Calculated properties

We ran PBE0-D3(BJ) on the gas-phase reaction Ga(iPr)3 + NH3 → Ga(iPr)2(NH2) + C3H8 and found that its transition-state imaginary wavenumber (magnitude) is 1508 cm-1, its R_TS(N-H) for bond breaking is 1.312 Å, its R_TS(Ga-C) for bond breaking is 2.273 Å, its transition-state C-H bond length (bond being formed) is 1.437 Å and its transition-state Ga-N bond length (bond being formed) is 2.012 Å.
When an inhibitor layer of 1,3-dimethylimidazol-2-ylidene (bound by IMe → C5H7N2* + ½ H2) on clean (110) facet of Mo (1.54 nm² cell) is calculated with optB88-vdW//r2SCAN+rVV10 (remark: r2SCAN+rVV10 missed its lab check on layers' densities and losses), the number of molecules per unit area at saturation (until sites run out or further molecules gain over 2.0 eV less than the first) is 2.6 molecules per nm².
We ran r2SCAN + dilute-defect thermodynamics on a Ti-on-Si antisite defect in orthorhombic TiSi2 (Cmcm, #63) (the 4c Si site whose nearest neighbor is Si at 2.51 Å) (remark: not checked against measurements) and found that its low-temperature effective formation energy at exact stoichiometry is 3.16 eV.
When the Si-Si bond-breaking attack of OH⁻(aq) on the Si(OH)3-SiH3 cluster model of silicon (6 further explicit waters, etchant at 1 mol/L, associative path) is calculated with r2SCAN-D4/SMD//B3LYP-D4 (remark: this method missed its lab check), the product-complex free energy at 25 °C, referenced to the free reactants is -124.3 kJ/mol.
When hexagonal Ru (P6_3/mmc, #194) (under a constant hydrostatic pressure of 4 GPa, in shear on (0001) along [1-100], other stresses relaxed, stress and strain counted from the hydrostatic state) is calculated with r2SCAN, the relative volume change at 1.4% shear strain is 0.0 %, the relative volume change at 3.5% shear strain is 0.1 %, the relative volume change at 7% shear strain is 0.3 %, the relative volume change at 10.5% shear strain is 0.6 %, the relative volume change at 12.2% shear strain is 0.8 % and the relative volume change at 14% shear strain is 1.0 %.
We ran rev-vdW-DF2 on CCCCC(a) → CCCC(a) + C(a), Al3Ti(110), Al termination (remark: not checked against measurements) and found that its reaction energy at infinite separation of the adsorbed species is 0.71 eV.
We ran ωB97M-V//ωB97X-D3(BJ) on the gas-phase ion-pair formation e⁻ + NiHBr → NiH⁺ + Br⁻ + e⁻ (remark: not checked against measurements) and found that its E_th (thermochemical, 0 K) is 8.10 eV.
When Ni on Al's site paired with one Al vacancy in Ni5Al3 (Cmmm) (with the a axis shorter than b) is calculated with r2SCAN (remark: this method missed its lab check on diffusion in compounds; a lower path may exist; a lower form of the defect may exist), the energy barrier for migration in the a direction, E_m is 2.07 eV, the sum of defect formation energy and migration barrier along a, stoichiometric crystal at 300 °C is 4.09 eV, the E_m along b is 2.01 eV and the Q_b (formation plus migration), stoichiometric composition at 300 °C is 4.04 eV.